Q: What does scalar-relativistic CCSD(T) give for an isolated P⁰–Ar⁰ atom pair (CM-frame energies, classical scattering off the repulsive wall of the lowest electronic state found) (remark: not checked against measurements)?
A: The transport cross section at 100 eV is 3.38 Å², the transport cross section at 300 eV is 1.86 Å², the transport cross section at 1000 eV is 0.797 Å² and the transport cross section at 3000 eV is 0.340 Å².

Task: estimate the PBEsol + defect scattering theory result for $\mathrm{B_{Al}}$ in Al1 Ni1 (Pm$\bar{3}$m) (remark: not checked against measurements; may not be converged with the cell's size).
Answer: residual resistivity per atomic percent in the dilute limit 3.25 μΩ cm per at.%

Q: What does HSE06 + transition-state theory with a kT/h prefactor give for a regular O atom near the interface of amorphous Al$_2$O$_3$ on bixbyite In$_2$O$_3$(001) (1.2 Å into the amorphous Al2O3 from interface 1, total charge +1, reaction: O-H → H on another O, sought towards the channel's middle) (remark: one path at one site in one model; not checked against measurements)?
A: The log10 of the zero-point-energy-corrected forward reaction frequency in Hz (s⁻¹) at 125 °C is -2.1 and the log10 of the zero-point-energy-corrected forward reaction frequency in Hz (s⁻¹) at 400 °C is 4.3.

Task: estimate the r2SCAN meta-GGA result for an O atom (bonded to 3 In and 1 Ga; 3.17 Å from the defect) at interstitial H (charge +1; as a hydroxyl; nearest metals In at 2.7 Å, In at 2.8 Å, In at 2.8 Å, In at 3.0 Å and In at 3.0 Å) in amorphous In-Ga-O with In:Ga = 3:1 (remark: such values missed their lab check; a learned potential made the glass; includes a lasting rearrangement of the glass).
Answer: C_Q (e²qQ/h) of ¹⁷O 2.90 MHz and electric-field-gradient (EFG) asymmetry η 0.74

Q: What does DFT-LDA give for polar orthorhombic (space group No. 29) ZrO$_2$ co-substituted with Gd (6.25% of cation sites) and Si (3.12% of cation sites) plus compensating O-site vacancies (1.56% of O sites) (σ = 0, single SQS configuration, Zr$_{29}$Gd$_2$SiO$_{63}$) (remark: not checked against measurements)?
A: The mean optical dielectric constant is 5.35.

Task: estimate the transition-state theory on CCSD(T)//PBE0-D3(BJ) result for the gas-phase reaction Ta(OMe)5 + H2S → Ta(OMe)4(SH) + MeOH (remark: not checked against measurements; the saddle lies below the separated products; the barrier from the reactants' complex may be much higher).
Answer: log10 k$_{eff}$ (s⁻¹) per molecule at 100 Pa co-reactant pressure and 200 °C 0.8, log10 k$_{eff}$ (s⁻¹) per molecule at 100 Pa co-reactant pressure and 300 °C 1.0 and log10 k$_{eff}$ (s⁻¹) per molecule at 100 Pa co-reactant pressure and 400 °C 1.1

Q: What does r²SCAN+rVV10 give for wurtzite-type AlN with lithium substituted on 4.17% and silicon on 8.33% of the cation sites (σ = 0, single SQS configuration, Al$_{42}$Si$_4$Li$_2$N$_{48}$)?
A: The open-circuit LA velocity along c, v$_L$^D is 11.12 km s⁻¹.

Q: What does rev-vdW-DF2//r²SCAN+rVV10 give for the reaction N-H* + Si2Cl6 → N-Si(SiCl3)Cl2* + HCl (first ligand exchange; SiCl3 = trichlorosilyl) on α-cristobalite SiO$_2$(101) with 4.9 NH$_2$/nm² (A = 1.63 nm² per surface cell) (remark: r2SCAN+rVV10 missed its lab check on barriers; a higher saddle may lie on the way; the surface is metastable, as it has a lower form)?
A: The transition-state energy relative to the adsorbed state is 0.36 eV, the transition-state energy relative to the separated reactants is -0.43 eV, the ΔE‡_rev (adsorbed products) is 0.19 eV and the overall energy barrier including desorption (largest rise from any state to a later one) is 0.65 eV.

Q: What does LC-ωPBE-D3(BJ)/SMD//B3LYP-D4 give for the cleavage of the Si–Si bond in the Si cluster model Si(SiH$_3$)(OH)$_2$-SiH$_3$ by aqueous F⁻ (3 extra explicit H2O, [etchant] = 1 M, associative pathway) (remark: this method missed its lab check)?
A: The G(reactant complex) − G(separated reactants) at 25 °C is 21.0 kJ/mol, the G(TS1) − G(separated reactants) for Si–F formation at 25 °C is 47.4 kJ/mol, the Gibbs free energy of the first intermediate (adduct) relative to the separated reactants at 25 °C is 34.9 kJ/mol, the ΔG(TS2, Si–Si cleavage) vs. separated reactants at 25 °C is 67.0 kJ/mol, the relative Gibbs energy ΔG of INT2 (bond cleaved, incoming group bound to the central atom, 25 °C, separated reactants as zero) is 45.9 kJ/mol and the G(TS3, H transfer) − G(isolated reactants) at 25 °C is 45.4 kJ/mol.

Q: What does transition-state theory on rev-vdW-DF2//r²SCAN+rVV10 give for the reaction Ru(EtCp)2 → C14H17Ru* + H* (by C-H scission; Ru(EtCp)2 = bis(ethylcyclopentadienyl)ruthenium) at a full inhibitor layer of butylphosphonic acid (bound by BuPO3H2 + OH* → PC4H10O3* + H2O; 5.6 per nm²), less one molecule per cell, on Cu2O(100) with 5.6 bridging OH per nm² (a model of copper's native oxide) (1.43 nm² cell, gas at 10 Pa) (remark: not checked against measurements; a surface atom is drawn up, over an unknown barrier; from a constrained structure, not a true saddle; the reference layer relaxed to a lower form; with estimated vibrations)?
A: The activation energy of the reaction from the adsorbed state, from the local Arrhenius slope at 250 °C is 3.41 eV, the log10(k/s⁻¹) from the adsorbed state at 250 °C is -18.8 and the log10 of the reaction probability at 250 °C is -32.1.

Q: What does r²SCAN+rVV10 give for one Ir atom on free-standing monolayer 1T-HfSe2 with two Se vacancies, one in each face and as close as they can be (remark: not checked against measurements; the empty opening is metastable; leaving the opening costs more)?
A: The out-of-plane migration barrier through the layer from the landing site is 1.52 eV.

Q: What does HSE06 hybrid DFT give for a nearest-neighbor $\mathrm{Vac_{Si}}$–$\mathrm{F_{i}}$ pair in 4H-SiC (P6$_3$mc) (4H polytype, charge -1, spin 1, on the hexagonal site of Si, about Cs symmetry, nucleus: Si with 4 C at 1.81 to 1.90 Å, 1.81 Å from the atom with the most spin, mean of 2 alike) (remark: the isotropic part lacks core polarization)?
A: The Si-29 contact hyperfine constant is 13.5 MHz and the anisotropic HF interaction constant b for ²⁹Si (defined by A∥ = a + 2b) is 0.23 MHz.